shorted FeCAP made of (001)-oriented Pca21 Hf0.5Zr0.5O2 and (111)-oriented, titanium-terminated TiN electrodes, 8 cation planes thick, ordered alloy, rock-salt TiN strained to fit the film, abrupt single-domain model, polarization counted from cubic fluorite, with 1 O removed for each outermost cation at its top interface, polarized away from the top interface
functional: PBEsol on r2SCAN+rVV10 geometries
remark: not checked against measurements; the film became distorted at an interface; the reference film became distorted at an interface
shift of the top interface's electron barrier from the stoichiometric interface's: 0.17 eV

the reaction MoH2Cp2* → MoHCp2* + H* on Mo/Si-terminated tetragonal MoSi2(110)
functional: harmonic transition-state theory on r2SCAN+rVV10//rev-vdW-DF2
remark: the same calculation in rev-vdW-DF2 missed its lab check on barriers
log10 of the forward rate constant in s⁻¹ (200 °C): 9.3
log10 of the forward rate constant in s⁻¹ (300 °C): 10.0
log10 of the forward rate constant in s⁻¹ (400 °C): 10.5
log10 of the backward rate constant in s⁻¹ (300 °C, per site at unit coverages): 12.5
log10 of the reaction probability per collision from the gas (300 °C): 0.0

Nb (Im-3m), free-standing 0.7 nm thick (110) film, 3 atomic layers, with 6.4 F atoms/nm² adsorbed in an ordered layer on the top face, 300 K, current along [1-1-1]
functional: PBEsol on rescaled r2SCAN geometries
remark: not checked against measurements
ballistic conductance per width (Fermi level shifted by -0.2 eV): 9.63 G₀/nm
ballistic conductance per width (Fermi level shifted by -0.1 eV): 9.68 G₀/nm
ballistic conductance per width (Fermi level shifted by +0.1 eV): 9.95 G₀/nm
ballistic conductance per width (Fermi level shifted by +0.2 eV): 10.1 G₀/nm

2H-WS2 (P63/mmc) with I on 2.08% of the S sites (7.7×10²⁰ cm⁻³), bulk layered crystal, periodic array of neutral dopants, at the undoped r2SCAN+rVV10 lattice, no spin-orbit coupling
functional: LAK on r2SCAN+rVV10 geometries
remark: not checked against measurements; its carriers are neither clearly free nor bound
dopant scattering potential for electrons (rms matrix element times cell volume, between states 0.66 Å⁻¹ apart and 0.00 eV from the band edge): 63 eV Å³

[NbO(C6H5O2)(OH)2(H2O)](aq) + C6H6O2(aq) = [Nb(C6H4O2)(C6H5O2)(OH)2(H2O)](aq) + H2O, ligand, in any protonation state: catecholate
functional: LC-ωPBE-D3(BJ)/SMD//B3LYP-D4 with no outer waters
remark: not checked against measurements, and ωB97M-V/SMD's mean absolute error on binding constants is 9.3 log units
log10 of the equilibrium constant at 25 °C: 0.8

m-ZrO2, Al_{Zr}–H_{i} center, charge -1, spin 1/2, about C1 symmetry, nucleus: Zr with 7 O at 2.03 to 2.31 Å, 3.92 Å from the atom with the most spin
functional: PBEsol on HSE06 geometries
remark: this charge is never the stable one
net spin on the atom (in its Voronoi cell): 0.039 electrons

θ_O = 0.5 ML on Mo(110), threefold hollow sites, (2×1), band of the rock of CH3 bonded to Si (mixed with the antisymmetric Si-C stretch of CH3 bonded to Si; the 2nd highest in wavenumber of 3 such; 2 modes per cell) at the reacting site after the step SiMe3(NMe2) → SiMe3* + NMe2*, A_cell = 1.1 nm²
functional: rev-vdW-DF2
remark: such values missed their lab check in r2SCAN+rVV10; the product may have lower forms
harmonic wavenumber (intensity-weighted mean): 745 cm-1

monoclinic HfO2 (P2_1/c), Mg_{Hf}–Li_{i} center, charge 0, spin 1/2, about C1 symmetry, nucleus: Hf with 7 O at 2.03 to 2.23 Å, 2.18 Å from the atom with the most spin
functional: HSE06
remark: this charge is never the stable one; the isotropic part lacks core polarization
principal ¹⁷⁷Hf hyperfine value (smallest in size): -16.0 MHz
principal ¹⁷⁷Hf hyperfine value (middle in size): -16.8 MHz
principal ¹⁷⁷Hf hyperfine value (largest in size): -18.7 MHz

ordered Hf0.5Zr0.5O2 (Pc), N_{O}–Si_{Hf} center, polar orthorhombic phase, Hf and Zr in alternate (001) planes, charge 0, spin 1/2, on the O site with 2 Hf and 1 Zr at a mean 2.11 Å, about C1 symmetry, nucleus: Si with 4 O at 1.68 to 1.98 Å and 1 N at 1.83 Å, part of the defect, 1.83 Å from the atom with the most spin
functional: PBEsol on HSE06 geometries
remark: this charge is never the stable one
net spin on the atom (in its Voronoi cell): -0.010 electrons

Si dangling bond (backed by three N) after H addition, near the interface of Si3N4 on the polar faces of Al0.25Ga0.75N, N-face (000-1) Al0.25Ga0.75N/a-Si3N4 interface 2, 1.0 Å into the Si3N4
functional: HSE06
remark: one site in one model; a lower structure may be missing; a form with H as a separate proton is probably lower; not checked against measurements
binding energy (positive if bound) relative to a free H atom (charge 0 before and after): 3.94 eV
binding energy (positive if bound) relative to a free H atom (Fermi level at the VBM of Al0.25Ga0.75N): 0.70 eV

4H-SiC (P6_3mc), Mg_{Si}–P_{Si} center, 4H polytype, charge +1, spin 1, on the quasi-cubic site of Si and the quasi-cubic site of Si, about C1 symmetry, nucleus: C with 3 Si at 1.85 to 1.87 Å and 1 Mg at 2.14 Å, 3.5 Å from the atom with the most spin
functional: r2SCAN on HSE06 geometries
net spin on the atom (in its Voronoi cell): 0.434 electrons

O vacancy with 2 N in place of 2 O beside it near the interface of amorphous HfO2 on monolayer MoS2, 1.1 Å from interface 1 on the amorphous HfO2 side
functional: HISS
remark: one site in one model; one charge is only metastable; involves a charge at which two N have bonded as N2 or its anion; the defect moves or rebonds away from this site; includes a wider rearrangement of the stack; the same calculation in HSE06 missed its lab check
transition level above valence band of monolayer MoS2 (+3/+2): 2.63 eV
transition level above valence band of monolayer MoS2 (+2/+1): 2.45 eV

pristine In0.5Ga0.5As(110), I atom (in H2ISi; bonded to Si) of reacted SiH2I2 (split into H2ISi (on As) and I (on In)), adsorbed at a surface density of 0.69 × 10¹⁴ per cm²
functional: HSE06 ΔSCF on r2SCAN+rVV10 geometries
remark: its lab check passed, but had no case like this; the alloy is an ordered stand-in; other products may be lower
core-level I 3d5/2 binding energy (from the vacuum level of the adsorbate-free surface, calibrated to one measured line): 625.29 eV

monoclinic Ga2O3, Li_{Ga}–V_{O} center, CN(Ga site) = 4 O at 1.84 Å on average, CN(O site) = 3 Ga at 1.91 Å on average, total moment 1 μ_B in the +1 charge state and 0 μ_B in the 0 charge state
functional: r²SCAN
remark: from an extrapolated curve; such values missed their lab check
relaxation energy (charge +1, from the geometry of charge 0): 0.73 eV
Huang Rhys factor (charge +1, from the geometry of charge 0): 18

amorphous Al2O3 with 7.2 OH per nm², C atom (bonded to N and 3 C; one of 2 alike) of intact adsorbed W(NtBu)2(NMe2)2, coverage 0.45 per nm²
functional: r2SCAN ΔSCF on r2SCAN+rVV10 geometries
remark: its lab check passed, but had no case like this; one small patch, and a learned potential made the glass; the surface is metastable, as it has a lower form; at best metastable, as a reacted form is lower
core-level C 1s binding energy (from the vacuum level of the adsorbate-free surface, calibrated to one measured line): 291.08 eV

low-density a-InGaZnO4 (ρ = 5.53 g/cm³), O atom (bonded to 1 In and 2 Ga; 3.70 Å from the defect) at interstitial H (charge +1; as a hydroxyl; nearest metals In at 2.7 Å, In at 2.8 Å, In at 3.0 Å, Ga at 3.2 Å and Ga at 3.3 Å)
functional: HSE06 on r2SCAN geometries
remark: such values missed their lab check; a learned potential made the glass; includes a lasting rearrangement of the glass
quadrupole coupling C_Q of ¹⁷O: 5.63 MHz

CCCHCO(ads) → CHCC(ads) + CO(ads) on Rh(100)
functional: optB88-vdW//rev-vdW-DF2
remark: not checked against measurements
reaction energy (each species adsorbed separately): -0.35 eV

a shorted capacitor of tetragonal (P4mm) PbTiO3 (001) between Al(001) electrodes, 16 cation planes thick, ending in TiO2 below and PbO above, fcc Al strained to fit the film, abrupt single-domain model, polarized toward the top interface, planes counted from the interface that the polarization points away from
functional: r2SCAN+rVV10
remark: not checked against measurements
mean cation Bader charge in cation plane 13: 2.28 e
mean cation Bader charge in cation plane 14: 1.42 e
mean cation Bader charge in cation plane 15: 2.28 e
mean cation Bader charge in cation plane 16: 0.85 e

aqueous-phase HF attack cleaving the B–O linkage of a B(OH)2-OSi(OH)3 cluster representing borosilicate glass, 2 additional explicit water molecules, 1 M etchant, associative mechanism
functional: ωB97M-V/SMD//B3LYP-D4
remark: this method missed its lab check
electronic energy of the product complex relative to the separated reactants: -41.9 kJ/mol

a-InGaO (In:Ga = 1:2), O atom (bonded to 1 In and 2 Ga; 3.91 Å from the defect) at interstitial H (charge -1; as a hydroxyl; nearest metals Ga at 2.5 Å, Ga at 2.6 Å, In at 2.6 Å, Ga at 2.8 Å and In at 2.8 Å)
functional: r²SCAN
remark: such values missed their lab check; a learned potential made the glass; metals trap two of the electrons, and in HSE06 such forms are almost never as stable as charge +1; includes a lasting rearrangement of the glass
quadrupole coupling C_Q of ¹⁷O: 4.65 MHz
field-gradient asymmetry η: 0.39

gas-phase reaction IrHCl2 → IrCl + HCl
functional: transition-state theory on CCSD(T)//PBE0-D3(BJ)
remark: not checked against measurements; the saddle lies below the separated products; spin-orbit coupling is treated only roughly; the program warned about an electronic state
log10 of the high-pressure rate constant in s⁻¹ (200 °C): -9.7
log10 of the high-pressure rate constant in s⁻¹ (300 °C): -5.2
log10 of the high-pressure rate constant in s⁻¹ (400 °C): -2.0

reaction Ni(EtCp)2* → Ni(cyclo[C(CHCH3)CHCHCHCH])(EtCp)* + H* on Ni/Si-terminated NiSi(111) precovered with 2.6 Si per nm², lateral cell area: 1.54 nm²
functional: r2SCAN+rVV10//rev-vdW-DF2
remark: the same calculation in rev-vdW-DF2 missed its lab check on clean surfaces' barriers
activation barrier from the adsorbed reactant: 1.15 eV
energy of the transition state relative to the gas-phase reactant: -0.61 eV

BN (F-43m), interstitial Ta, in the growth that favours it most, with chemical potentials relative to the elements of -0.92 eV for Ta
functional: r2SCAN with HSE06 band edges
remark: a lower state may be missing; an unsure finite-size correction; not checked against measurements
formation energy with Fermi level at valence band top (charge +4): 12.55 eV

alpha-cristobalite SiO2 (101) surface carrying 4.9 × 10¹⁴ single silanols/cm², band of the Si-O stretch of OH bonded to Si (mixed with the bend of OH bonded to Si; motion of the slab's own bonds; the higher in wavenumber of 2 such; one mode per cell) at the reacting site before the step O-SiMe3* + ZrCp(NMe2)3 → O-Zr(C5H5)(NMe2)2* + SiMe3(NMe2) (earlier: SiMe3(NMe2) binds at O-H and loses NMe2 as HNMe2), A_cell = 1.6 nm²
functional: r2SCAN+rVV10
mean length of the stretching bonds: 1.630 Å
Cartesian force constant between the bond's two atoms (along the bond): 26.3 eV/Å²
share of the named motion in the band: 51 %